[r2SCAN+rVV10] clean GaAs(001)-β2(2×4), reaction GaCl(g) → GaCl* (adsorption of a growth species), 2.55 nm² cell (remark: not checked against measurements): E_ads (negative for exothermic adsorption) = -1.56 eV
[r2SCAN-D4//ωB97X-D3(BJ)] gas-phase ion-pair formation e⁻ + SnCl3(SMe) → SnCl2(SMe)⁺ + Cl⁻ + e⁻ (remark: not checked against measurements): thermochemical threshold at 0 K = 7.84 eV
[transition-state theory on optB88-vdW//r2SCAN+rVV10] m-ZrO2(-111) hydroxylated with 4.5 bridging OH nm⁻², tetrakis(dimethylamido)hafnium adsorbed on a full inhibitor layer of butylphosphonic acid (bound by BuPO3H2 + OH* → PC4H10O3* + H2O; 4.5 per nm²), lateral cell area: 1.33 nm² (remark: not checked against measurements; the reference layer relaxed to a lower form; with estimated vibrations): Arrhenius desorption activation energy of the intact molecule at 250 °C = 0.88 eV, common logarithm of k_des in s⁻¹ for the molecularly adsorbed species leaving intact at 150 °C = 8.5, common logarithm of k_des in s⁻¹ for the molecularly adsorbed species leaving intact at 250 °C = 10.6, common logarithm of k_des in s⁻¹ for the molecularly adsorbed species leaving intact at 350 °C = 11.9
[RPBE//rev-vdW-DF2] the reaction Al(CH3CH(CH2)CH3)2(CH3O)* → Al(CH3CH(CH2)CH3)(CH3O)* + CH3CH(CH2)CH3* on Al-terminated Al3Ta(110) (remark: this method puts whole depositions too far uphill; a bond is so stretched that an adsorbate may be little more than its pieces): surface reaction energy ΔE, each adsorbate in its own cell = -0.10 eV
[r²SCAN] amorphous 1:2:1 indium-gallium-zinc oxide, Ga atom (bonded to 4 O; 3.97 Å from the defect) at an O vacancy holding one H (charge -1; as H on metal; the missing O was bonded to 3 In and 1 Ga; nearest metals Ga at 2.3 Å, In at 2.3 Å, In at 2.4 Å, In at 2.5 Å and Zn at 3.1 Å) (remark: not checked against measurements; a learned potential made the glass; it may ionize in a larger cell; metals trap two of the electrons, and in HSE06 such forms are almost never as stable as charge +1; includes a lasting rearrangement of the glass; without the cell's charged background, about 0.2 eV higher per unit of positive charge; with the core hole its sign may differ): Ga 1s XPS binding energy shift (initial-state approximation) referenced to the mean of all Ga sites in the defect-free film = -0.24 eV, initial-state Ga 1s core-level binding energy shift relative to the same atom in the defect-free structure = -0.23 eV
[PBEsol + Boltzmann transport] cubic In3Mg in Pm-3m, #221 (remark: the same calculation in r2SCAN missed its lab check): resistivity due to electron-phonon scattering at 295 K = 7.40 μΩ-cm, resistivity due to electron-phonon scattering at 373 K = 9.49 μΩ-cm, resistivity due to electron-phonon scattering at 673 K = 17.7 μΩ-cm
[HSE] oxygen vacancy with 2 incorporated fluorine atoms near the interface of amorphous Al2O3 on amorphous InGaZnO4, a-Al2O3 side of interface 1, d = 2.0 Å (remark: one site in one model; not checked against measurements): total binding energy with respect to 2 isolated F atoms (positive = stable), with the charge state held at 0 = 10.26 eV
[PBEsol ΔSCF on r2SCAN+rVV10 geometries] pristine (001) facet of m-HfO2, surface O atom (bonded to H and 2 Hf; donating an H bond to F; 0.1 Å above the adsorbate-free surface's top heavy atom) beside reacted HF (split into F (on Hf) and H (on O)), adsorbate coverage of 0.95 per nm² (remark: its lab check passed, but had no case like this; the surface is metastable, as it has a lower form; other products may be lower): binding energy Eb of the oxygen 1s level with respect to the vacuum level of the surface without adsorbates (calibrated to one measured line) = 537.53 eV, EB(O 1s) − EB(substrate O 1s) = 1.34 eV
[HSE] a-InGaZnO (In:Ga:Zn = 2:1:3) with one O atom replaced by N, O site originally coordinated by Ga (1.78 Å) and two Zn (1.88 and 1.97 Å) (remark: a learned potential made the glass; not checked against measurements, and a related check on crystals missed; a single hole may be bound too weakly; one site in one model): trap depth Ec − Et (+/0) = 0.49 eV, trap depth Ec − Et (0/-) = 0.18 eV, trap level Et − Ev (+/0) = 1.75 eV, trap level Et − Ev (0/-) = 2.06 eV
[r²SCAN] Ta at the Σ11 (113)[1-10] symmetric tilt grain boundary of fcc Ir, replacing iridium 1.3 Å from the grain-boundary plane, one solute atom for every 0.86 nm² (remark: this method missed its lab check): ΔE_seg (bulk Ir substitutional reference, negative = exothermic segregation) = 0.03 eV
[rev-vdW-DF2] SiN(C(CH3)(NCH(CH3)2))(CH(CH3)2)* on Cu(111): net adsorbate charge (Bader partitioning of the electron density) = 0.30 e, work function change upon adsorption at one adsorbate per 1.41 nm² = -1.38 eV, largest harmonic frequency of the adsorbed species = 3138 cm⁻¹
[PBE0-D3(BJ)/SMD//B3LYP-D4] combined attack of HF and H3O⁺ in aqueous solution that cleaves the Si–N bond at a Si(NH2)-NH vertex of the Si4(NH)6 cage (silicon nitride cluster model, H on the other vertices), 3 more waters included explicitly, 1 mol dm⁻³ etchant with its components already associated, proceeds associatively, not by the lowest path found (remark: this method missed its lab check; ωB97M-V's Si-N barriers are far below those from measured etch rates): Gibbs free energy barrier at 25 °C (largest rise from the reactants or any preceding minimum) = 28.1 kJ mol⁻¹
[r2SCAN+rVV10] orthorhombic Pca2_1 Hf0.5Zr0.5O2 with Y and Sc on 3.12% and 3.12% of the cation sites and compensating V_O on 1.56% of the O sites, stress-free, one Hf15Zr15YScO63 SQS, homogeneous ferroelectric reversal, oxygen shifting across the cation planes via the Pbcm phase: mean anion travel with respect to the cation sublattice = 0.704 angstrom, average effective charge carried by an anion during switching = -2.02 e
[rev-vdW-DF2] solid Ag(C10H22O5)(hfac) (C10H22O5 has SMILES COCCOCCOCCOCCOC), molecular crystal, space group P21/c, 4 formula units per primitive cell: D_calc = 1.848 g cm⁻³, lattice parameter along the unique axis = 16.886 angstrom
[HSE06 (partly with r2SCAN force constants) + T-matrix and Boltzmann transport] zinc-blende GaP in F-43m, #216, C atom occupying a Ga lattice site, defect charge -1, C in a relaxed off-site position, scattering by free carriers excluded, 1e20 defects per cm³ (remark: the same calculation in r2SCAN missed its lab check on dopants that give free carriers; the defect's scattering is probably a little low; from a small supercell, whose images affect the defect strongly): lattice thermal conductivity at 300 K with a boundary scattering length of 20 nm = 6.05 W/(m·K), lattice thermal conductivity at 300 K with a boundary scattering length of 100 nm = 12.3 W/(m·K), lattice thermal conductivity at 300 K with a boundary scattering length of 1000 nm = 23.9 W/(m·K)
[LAK on r2SCAN geometries] melt-quenched amorphous InGaZnO4 (quench rate 3 K/ps), without defects (remark: such values missed their lab check, which had only other elements; a learned potential made the glass): mean absolute ¹¹⁵In quadrupolar coupling constant C_Q averaged over 7 quenched samples = 206 MHz, average absolute indium-115 quadrupole coupling constant C_Q (smallest of 7 quenched samples) = 179 MHz, mean ¹¹⁵In NQCC magnitude (C_Q, highest of 7 quenched configurations) = 225 MHz, scatter (1σ) of the mean size of the quadrupole coupling C_Q of ¹¹⁵In (over 7 quenched samples) = 14 MHz
[LC-ωPBE-D3(BJ)/SMD//B3LYP-D4 with no outer waters] reaction [Ga(H2O)6]³⁺ + CHN4⁻ ⇌ [Ga(CHN4)(H2O)5]²⁺ + H2O in aqueous solution, ligand, in any protonation state: tetrazolate (remark: the same calculation in ωB97M-V/SMD missed its lab check; the method's mean absolute error on like measurements is 8.8 log units): log₁₀ K_bind (25 °C) = 10.5
[scalar-relativistic MP2] an isolated pair of neutral Ru and Tl atoms, lowest electronic state found, relative to the separate atoms (remark: not checked against measurements; lacks spin-orbit coupling, which matters here): interatomic potential energy U(r) at r = 2.4 Å = -1.812 eV
[rev-vdW-DF2] the reaction (Cp)* + O* → cyclo[CCHCHCHCH]* + OH* on Mo(321) (remark: this method missed its lab check): activation energy relative to the separately adsorbed reactants = 1.18 eV
[RPBE] (130) twin boundary in C54 TiSi2, axes ordered a < b < c (remark: not checked against measurements): work of separation into two free surfaces = 2.57 J m⁻²
[r2SCAN on HSE06 geometries] beta-Ga2O3 in C2/m, #12, Ga-site vacancy, charge +2, spin 3/2, on the Ga site with 4 O at a mean 1.84 Å, about C1 symmetry, nucleus: O with 1 O at 1.31 Å, 6.47 Å from the atom with the most spin (remark: a lower, rearranged state exists; the state is in doubt; the ground state is unsure; in a test radical the isotropic part was over 25% off the all-electron value): isotropic ¹⁷O HFCC = -28.3 MHz, axial component of the ¹⁷O hyperfine tensor, (A∥ − A_iso)/2 = -33.7 MHz
[transition-state theory on rev-vdW-DF2//r2SCAN+rVV10 (no better than guessing on published processes)] bare Ru(0001) vs. a-SiO2 (4.1 OH/nm²), initial uptake of (benzene)(1,3-cyclohexadiene)ruthenium after the inhibitor acetic acid (100 Pa; a full layer wherever it stays), precursor pressure at the surface 10 Pa (remark: this method missed its lab check on sticking probabilities; first steps on ideal surfaces, not a film's selectivity; one patch of a glass that a learned potential made; the slab has a lower form; this approach missed its lab check on selectivity; uptake on Ru(0001) is rough; uptake on SiO2 may be too low): base-10 logarithm of the uptake rate on Ru(0001) relative to SiO2 at 150 °C = -8.2
[rev-vdW-DF2//r2SCAN+rVV10] initially clean NiAl(110) after adsorption of 13.0 Cl atoms per nm², reaction 1/2 Cl2(g) → Cl(surface), lateral cell area of 0.92 nm² (remark: r2SCAN+rVV10 missed its lab check; a rebuilt layer, which a real surface needn't reach): mean energy change of the reaction on going from zero to this coverage = -1.88 eV, ΔEr averaged over the coverage interval starting at 8.7 nm⁻² and ending at this coverage = -1.66 eV
[B3LYP-D4/C-PCM] the fourth intermediate in the aqueous cleavage of the Ge-O bond of Ge(OH)F2-OGe(OH)3 (a cluster model of GeO2) by H2O2 (keeping its O-O bond), 3 further explicit waters, etchant at 1 mol/L, associative path; at this point: adduct: internuclear distance of the scissile Ge–O bond to the leaving group = 2.089 angstrom